Calculated properties

With HSE06 on r2SCAN geometries, we obtain for an O atom (bonded to 3 In and 1 Ga; 3.40 Å from the defect) at interstitial H (charge -1; as a hydroxyl; nearest metals Ga at 2.5 Å, Ga at 2.6 Å, Ga at 2.9 Å, Ga at 3.0 Å and Zn at 3.2 Å) in amorphous multicomponent oxide with In, Ga and Zn cations in a mole ratio of 1:2:1 (remark: such values missed their lab check; a learned potential made the glass; metals trap two of the electrons, and in HSE06 such forms are almost never as stable as charge +1) a ¹⁷O QCC (C_Q) of -2.70 MHz.
Calculations on an O atom (bonded to 2 In and 1 Zn at 1.89 to 2.10 Å) in reduced-density amorphous InGaZnO4 (ρ = 4.75 g cm⁻³) (undefected host, quenched structure no. 2) with r2SCAN with semicore states (remark: such values missed their lab check; a learned potential made the glass) yield a ¹⁷O QCC (C_Q) of 2.97 MHz.
Calculations on an O atom (bonded to 3 Ga; 1.51 Å from the defect) at an O vacancy (charge +2; the missing O was bonded to 3 Ga; nearest metals Ga at 1.9 Å, Ga at 2.0 Å, Ga at 2.1 Å, Ga at 2.7 Å and Ga at 2.9 Å) in a-Ga2O3 with LAK on r2SCAN geometries (remark: such values missed their lab check; a learned potential made the glass) yield a ¹⁷O QCC (C_Q) of 5.02 MHz.
With HSE06 on r2SCAN geometries, we obtain for an O atom (bonded to 1 In, 2 Ga and 1 Zn at 1.88 to 2.19 Å) in amorphous multicomponent oxide with In, Ga and Zn cations in a mole ratio of 1:3:2 (undefected host, quenched structure no. 3) (remark: such values missed their lab check; a learned potential made the glass) a ¹⁷O QCC (C_Q) of -2.34 MHz.
With r2SCAN, we obtain for an O atom (bonded to 2 In and 1 Ga; 3.14 Å from the defect) at an O vacancy (charge +2; the missing O was bonded to 3 In; nearest metals In at 2.4 Å, In at 2.6 Å, In at 2.9 Å, In at 2.9 Å and Zn at 3.2 Å) in amorphous In-Ga-Zn oxide (In:Ga:Zn = 10:1:1) (remark: such values missed their lab check; a learned potential made the glass; the sign means little, as η is near 1) a ¹⁷O QCC (C_Q) of 4.57 MHz and an electric field gradient asymmetry parameter of 0.95.